DFT results

[DFT (r2SCAN)] F_O in a-InGaZnO4 (cooling rate 3 K/ps), original O coordination: 1 Ga at 1.90 Å, 2 Zn at 1.92 and 2.01 Å, 1 In at 2.30 Å, electron chemical potential at the CBM, referred to half a molecule each of F2 and O2 (remark: a learned potential made the glass; not checked against measurements; one site in one model; a lower form of another sort isn't counted): E_f (q = -1) = 1.88 eV
[rev-vdW-DF2//r2SCAN+rVV10] Si(OEt)4 adsorbed on bare α-Al2O3(0001), coverage 0.73 per nm², intact (remark: not checked against measurements): ΔE_ads (negative means binding) = -2.15 eV
[RPBE//rev-vdW-DF2] SiF3(a) → SiF2(a) + F(a) on the Mo(321) facet (remark: not checked against measurements): energy change of the surface reaction, each species adsorbed on its own = -0.74 eV
[CCSD(T)//ωB97X-D3(BJ)] gas-phase ion-pair formation e⁻ + PH2(OEt) → PH(OEt)⁺ + H⁻ + e⁻ (remark: not checked against measurements): E_th (thermochemical, 0 K) = 10.26 eV